compound & space group & case & method & remark & result \\
\hline
Mn diffusion along the coincidence interface of Cu(111) with bcc Ta(110) & - & matched at 14:10 surface cells, rotated by 10.2°, Ta strained by 3.1% and -2.7% & DFT-r2SCAN & this method missed its lab check; an idealized interface & segregation energy relative to the most stable site in bulk Cu (negative = favourable) -0.10 eV \\
a-Ga-Zn-O (cation ratio Ga:Zn = 1:5) & - & O atom (bonded to 1 Ga and 3 Zn at 1.87 to 2.12 Å), defect-free, quenched sample 5 & DFT-r2SCAN & such values missed their lab check; a learned potential made the glass & ¹⁷O C_Q -3.02 MHz; quadrupolar asymmetry 0.66 \\
bixbyite yttria & - & substitutional fluorine on the oxygen site next to substitutional zirconium on the yttrium site, in its lowest form at each charge & DFT-r2SCAN & not checked against measurements & lowest principal elastic dipole moment at charge 0 (positive sign: defect expands the lattice) -2.9 eV; middle principal value of the elastic dipole tensor Pij at q = 0 (positive = expands the crystal) 1.2 eV; maximum eigenvalue of the elastic dipole tensor Pij for q = 0 (positive = expansive) 3.4 eV \\
Sn at the Σ5 (210)[001] symmetric tilt grain boundary in bcc W & - & substituting for W, 1.11 solute atoms per nm² & DFT-r2SCAN & - & minimum Sn-W distance 2.90 angstrom; Bader charge of the Sn solute -0.05 e; change in grain boundary normal expansion with respect to the clean boundary 0.04 angstrom \\
Ir & Fm-3m & cleavage through a sheet of Rh on Ir sites in the (111) plane, 3.91 Rh per nm² or 1 per 4 primitive cells of the plane, neutral cell, cut between atomic planes 2.22 Å apart & DFT-r2SCAN & not checked against measurements & change in work of separation per Rh solute atom vs. the undoped crystal, without surface relaxation 0.01 eV; σ_max of the rigid traction–separation curve 41.8 GPa; relative change in maximum cleavage stress compared with the pristine crystal -1.5 % \\
α-gallium(III) nitride & - & substitutional manganese on the gallium site, charge +1, spin 3/2, about Cs symmetry, nucleus: Ga with 4 N at 1.93 to 1.95 Å, 3.23 Å from the atom with the most spin, mean of 2 alike & r2SCAN on HSE06 geometries & - & e²qQ/h for ⁶⁹Ga 7.15 MHz; Voronoi atomic spin population ρ 0.015 electrons \\
amorphous In-Ga-Zn oxide (In:Ga:Zn = 1:1:4) & - & In atom (neighbours O at 2.15, 2.19, 2.19, 2.24 and 2.38 Å; H at 1.85 Å; nearest metal Ga at 3.10 Å; 1.85 Å from the defect) at an O vacancy holding one H (charge -1; as H on metal; the missing O was bonded to 1 In and 2 Zn; nearest metals Zn at 1.6 Å, Zn at 1.8 Å, In at 1.8 Å, Zn at 2.8 Å and In at 2.9 Å) & DFT-r2SCAN & not checked against measurements; a learned potential made the glass; metals trap two of the electrons, and in HSE06 such forms are almost never as stable as charge +1; without the cell's charged background, about 0.2 eV higher per unit of positive charge; with the core hole its sign may differ & ΔEB(In 1s, initial state) with respect to the pristine-film In average 0.09 eV; initial-state In 1s core-level binding energy shift relative to the same atom in the defect-free structure -0.11 eV \\
CaF2 & Fm-3m & O on F's site next to Y on Ca's site, in its lowest form at each charge & DFT-HSE06 & not checked against measurements & formation energy relative to the unstrained crystal at -1.5% hydrostatic volume strain, defect charge 0 1 meV; formation energy relative to the unstrained crystal at +1.5% hydrostatic volume strain, defect charge 0 1 meV; change in defect formation energy at -2% biaxial strain in the (001) plane, most favorable orientation, charge state 0 7 meV; change in defect formation energy at +2% biaxial strain in the (001) plane, most favorable orientation, charge state 0 6 meV; formation energy at -1% strain under [110] uniaxial stress relative to the unstrained crystal, charge state 0, energetically most favourable orientation 0 meV; formation energy at +1% strain under [110] uniaxial stress relative to the unstrained crystal, charge state 0, energetically most favourable orientation 0 meV \\
the product complex of the gas-phase ligand exchange GaF3 + SiCl4 → GaClF2 + SiCl3F & - & singlet & PBE0-D3(BJ)//ωB97X-D3(BJ) & not checked against measurements & 298 K enthalpy referenced to the isolated reactants -114.8 kJ mol⁻¹ \\
fluorinated α-Al2O3(0001) with 10.2×10¹⁴ F/cm² & - & ligand transfer F* + SiHCl(CH3)2 → H* + SiFCl(CH3)2, which hands H to a top Al atom (originally bonded to 2 O and 2 F), 1.37 nm² cell & transition-state theory on HSE06-D3(BJ)//r2SCAN+rVV10 & r2SCAN+rVV10 missed its lab check on barriers; the starting site has a lower form & log10(rate/s⁻¹) per free site, from the gas at 1 Torr and 150 °C -2.9; log10(rate/s⁻¹) per free site, from the gas at 1 Torr and 250 °C -2.3; log10(rate/s⁻¹) per free site, from the gas at 1 Torr and 350 °C -1.9; log10 of the first-order rate constant in s⁻¹ for reaction of the adsorbed reactant at 150 °C 3.0; log10 of the first-order rate constant in s⁻¹ for reaction of the adsorbed reactant at 250 °C 4.6; log10 of the first-order rate constant in s⁻¹ for reaction of the adsorbed reactant at 350 °C 5.7 \\
Si(001)-2×1 surface without adsorbates & - & band of the Ge-H stretch of GeH bonded to Ge and two Si (one mode per cell) at the reacting site after the step SiHCl3(g) → SiCl3* + H* (at the two atoms of one dimer (bare Ge and bare Ge)), 2.4 nm² cell & DFT-PBEsol & not checked against measurements; the product may have lower forms; rough, from few k-points & infrared intensity per cell, sum of the two in-plane polarizations 11 km/mol \\
amorphous indium gallium zinc oxide with an atomic ratio of In:Ga:Zn = 3:2:1 & - & In atom (bonded to 6 O; 3.66 Å from the defect) at an O vacancy holding one H (charge +1; as H on metal; the missing O was bonded to 1 In, 1 Ga and 1 Zn; nearest metals Ga at 1.7 Å, In at 2.0 Å, Zn at 3.2 Å, Ga at 3.2 Å and In at 3.7 Å) & HSE06 on r2SCAN geometries & such values missed their lab check, which had only other elements; a learned potential made the glass; includes a lasting rearrangement of the glass & indium-115 quadrupolar coupling C_Q -386 MHz \\
wet-chemical Ge-Si bond oxidation in SiGe (GeH2(OH)-SiH3 cluster) by aqueous H2O2 containing NH3 & - & 3 further explicit waters, etchant at 1 mol/L, its parts already together, multistep oxidation & r2SCAN-D4/SMD//B3LYP-D4 & this method missed its lab check & relative Gibbs energy of the pre-reactive complex (25 °C, separated reactants as zero) 18.7 kJ mol⁻¹; ΔG_TS1 relative to the sum of the isolated reactants (Si–O bond making, T = 25 °C) 44.7 kJ mol⁻¹; ΔG of the pre-cleavage intermediate measured from the separated reactants at 25 °C 34.8 kJ mol⁻¹; Gibbs energy of the second transition state relative to the separated reactants (Ge-O forms, Ge-Si breaks, O-O breaks and 2 H transfers, 25 °C) 30.8 kJ/mol; free energy of the product complex with respect to the isolated reactants at 25 °C -426.9 kJ mol⁻¹ \\
amorphous In-Ga oxide (In:Ga = 3:1) & - & In atom (neighbours O at 2.10, 2.17, 2.17, 2.23 and 2.23 Å; H at 1.92 Å; nearest metal In at 3.15 Å; 1.92 Å from the defect) at an O vacancy holding one H (charge +1; as H on metal; the missing O was bonded to 3 In and 1 Ga; nearest metals In at 2.1 Å, Ga at 2.2 Å, In at 2.2 Å, In at 2.5 Å and In at 3.4 Å) & HSE06 ΔSCF on r2SCAN geometries & not checked against measurements; a learned potential made the glass; without the cell's charged background, about 0.2 eV higher per unit of positive charge & ΔBE(In 3d) relative to the In mean in the defect-free film -0.12 eV \\
OsAl & Pm-3m, No. 221 & substitutional palladium on the osmium site & RPBE on r2SCAN geometries & not checked against measurements & solution energy of Pd relative to bulk Pd and bulk Os -1.11 eV \\
a-In-Ga-O (cation ratio In:Ga = 1:5) & - & O atom (bonded to 1 In and 2 Ga; 3.23 Å from the defect) at an O vacancy holding two H (charge 0; as two H on metals; the missing O was bonded to 3 Ga; nearest metals Ga at 1.9 Å, Ga at 1.9 Å, Ga at 2.1 Å, Ga at 3.1 Å and Ga at 3.6 Å) & DFT-r2SCAN & not checked against measurements; a learned potential made the glass; with the core hole its sign may differ & ΔEB(O 1s, initial state) with respect to the pristine-film O average -0.14 eV; initial-state O 1s core-level binding energy shift relative to the same atom in the defect-free structure -0.02 eV \\
silicon carbide & F-43m, No. 216 & under a constant hydrostatic pressure of 8 GPa, in tension along [100], other stresses relaxed, stress and strain counted from the hydrostatic state & DFT-r2SCAN & - & ε_trans (⊥ load, ⊥ [010]) at ε_axial = +1% -0.3 %; ε_trans (⊥ load, ⊥ [010]) at ε_axial = +2.5% -0.6 %; ε_trans (⊥ load, ⊥ [010]) at ε_axial = +5% -1.2 %; ε_trans (⊥ load, ⊥ [010]) at ε_axial = +7.5% -1.6 %; ε_trans (⊥ load, ⊥ [010]) at ε_axial = +10% -2.0 %; ε_trans (⊥ load, ⊥ [010]) at ε_axial = +12.5% -2.3 % \\
baddeleyite-type hafnia & - & substitutional tellurium on the oxygen site, charge -1, spin 1/2, on the O site with 3 Hf at a mean 2.08 Å, about C1 symmetry, nucleus: O with 3 Hf at 2.05 to 2.24 Å, 2.24 Å from the atom with the most spin & r2SCAN on HSE06 geometries & in a test radical the isotropic part was over 25% off the all-electron value & Fermi contact hyperfine coupling a_iso of ¹⁷O -5.72 MHz; ¹⁷O anisotropic hfi parameter (A∥ − a)/2 -1.93 MHz \\
a Si vacancy near the interface of Al2O3 on Si(001) & - & 1.8 Å into the Si from interface 2, the lower (001) face of Si against Al2O3, at a site bonded to 4 Si & DFT-HSE06 & one site in one model; the carrier is trapped on other atoms nearby; this method missed its lab check & isotropic 29Si hyperfine parameter at the most spin-polarized atom in charge state -1 -240.2 MHz \\
substrate-free Hf0.5Zr0.5O2 film 8 cation layers thick, cut parallel to the (112) plane of the tetragonal P42/nmc crystal & - & indexed on a 3.6 × 3.6 × 5.2 Å cell, Hf and Zr in alternate planes, with 5 H2O taken up on each face per 37 Å² cell & r2SCAN+rVV10 & not checked against measurements; it may have no barrier to the lower form; some molecules are loosely bound and turn easily; sensitive to the arrangement of H; only metastable & layer-averaged cation Bader charge (cation layer 7, numbered from the side with the higher vacuum level) 2.67 e; layer-averaged cation Bader charge (cation layer 8, numbered from the side with the higher vacuum level) 2.70 e \\
aqueous [Zr(C2O4)2(OH)(H2O)3]⁻ & - & dodecahedral, singlet, ligand bound by 4 carboxyl O; ligand, in any protonation state: oxalate & B3LYP-D4/C-PCM with 12 explicit outer waters & - & Zr–O(ligand carboxyl) bond distance (mean) 2.209 angstrom; mean Zr–O(hydroxido) bond length 2.088 angstrom; mean Zr–O(water) bond distance 2.299 angstrom; number of solute–outer water hydrogen bonds with the solute as donor 4; number of HOH···solute hydrogen bonds from the outer waters 7 \\
C16 copper dialuminide & - & substitutional yttrium on the copper site & DFT-r2SCAN & not checked against measurements & relaxation volume ΔV_rel 28.9 Å3; rate of change of formation energy with (001) in-plane biaxial tensile strain -123 meV/%; dE_f/dε for uniaxial stress ∥ [100] (ε > 0 in tension, min. over orientations) -56 meV/%; dE_f/dε for uniaxial stress ∥ [100] (ε > 0 in tension, max. over orientations) -21 meV/% \\
substrate-free ZrO2 film 6 cation layers thick, cut parallel to the (110) plane of the tetragonal P42/nmc crystal & - & indexed on a 3.6 × 3.6 × 5.2 Å cell, with 1 HCl taken up on each face per 26 Å² cell & PBEsol on r2SCAN+rVV10 geometries & not checked against measurements; the bare film is only metastable; it may have no barrier to the lower form; only metastable & ΔE per adsorbed HCl with respect to the clean film (negative when adsorption is favored) -1.733 eV \\
the reaction BH3* → BH2* + H* on Mo(110) precovered with 4.5 N(CH3)2 per nm² & - & 1.12 nm² cell & rev-vdW-DF2 & the layer rearranges into a higher form than its reference, and a lower one may exist & B-H separation at the saddle point for the dissociating bond 1.59 angstrom; magnitude of the imaginary frequency at the transition state in the rigid-slab approximation 504 cm^-1; q_ads(TS), net Bader charge -0.91 e; change in forward activation energy on including zero-point energy -0.10 eV \\
a-Ga-Zn-O (cation ratio Ga:Zn = 1:1) & - & Ga atom (bonded to 5 O; to 4 O without the defect; 2.68 Å from the defect) at an O vacancy (charge +2; the missing O was bonded to 1 Ga and 2 Zn; nearest metals Zn at 1.9 Å, Ga at 2.4 Å, Zn at 2.4 Å, Ga at 2.7 Å and Zn at 2.8 Å) & LAK on r2SCAN geometries & such values missed their lab check; a learned potential made the glass & gallium-71 quadrupolar coupling C_Q -13.6 MHz \\
luzonite-type Ga3AlAs4 & - & substitutional phosphorus on the arsenic site, an ordered alloy, with the pure elements as reservoirs & r2SCAN with HSE06 band edges & not checked against measurements & formation energy for EF in the middle of the band gap -0.12 eV; lowest-formation-energy charge state at midgap 0.00 e \\
wurtzite aluminum nitride & - & substitutional yttrium on the aluminum site next to an aluminum vacancy, charge 0, spin 3/2, about Cs symmetry, nucleus: N with 2 Al at 1.82 Å and 1 Y at 2.16 Å, 3.29 Å from the atom with the most spin & r2SCAN on HSE06 geometries & - & ¹⁴N quadrupole coupling constant e²qQ/h 5.91 MHz; Voronoi atomic spin population ρ 0.743 electrons \\
thermal ALD of Ni2Si on Ni-terminated δ-Ni2Si(100) (axes b < a < c) from Ni(Me-amd)2, then SiH2Cl2 & - & doses: 10 Pa for 2 s then 100 Pa for 10 s, with 5 s purges, Me-amd: N,N'-dimethylacetamidinate & a mean-field microkinetic model on r2SCAN+rVV10//rev-vdW-DF2 (worse than guessing on published processes) & this model missed its lab check; growth from the precursor alone may be false; the precursor already loosens a ligand as it lands; the model has no sink for the precursor's carbon, so any that stays limits growth; some by-products' volatility is assumed; unlimited, CVD-like growth from an endless supply of gas, off the film's composition; not yet steady & net areal density of Ni atoms added per cycle at 100 °C 38 atoms/nm² \\
a-Ga-Zn-O (cation ratio Ga:Zn = 2:1) & - & Zn atom (bonded to 4 O at 1.89 to 2.41 Å), defect-free, quenched sample 7 & DFT-r2SCAN & such values missed their lab check; a learned potential made the glass & ⁶⁷Zn quadrupole coupling constant (C_Q) 34.8 MHz; quadrupolar asymmetry 0.74 \\
a-Ga-Zn-O (cation ratio Ga:Zn = 5:1) & - & O atom (bonded to 2 Ga and 1 Zn at 1.84 to 2.16 Å), defect-free, quenched sample 7 & DFT-r2SCAN & such values missed their lab check; a learned potential made the glass & ¹⁷O C_Q 5.73 MHz; quadrupolar asymmetry 0.07 \\
Hf on Pd's site in amorphous Pd80Si20 & - & mean over sites & PBEsol on r2SCAN geometries & not checked against measurements; a learned potential made the glass & ΔE_sub, reference: bulk Hf, bulk Pd -1.54 eV \\
diffusion of the interstitial C along the coincidence interface of C54 TiSi2(001) with Si-terminated 3C-SiC(111) & - & matched at 3:7 surface cells, rotated by 10.7°, SiC strained by 1.6% and 1%, with a the shortest axis and c the longest & DFT-PBEsol & the same calculation in r2SCAN missed its lab check; an idealized interface & migration barrier along [110] 1.83 eV; migration energy barrier for the in-plane direction perpendicular to [110] 1.83 eV; lowest-direction migration energy relative to bulk 0.89 eV; migration barrier in the easiest direction minus the bulk's, plus the segregation energy -0.61 eV \\